ScSbSe3 (space group P21/m), +1% uniaxial strain along [100]
functional: rVV10
calculated E_gap: 0.7 eV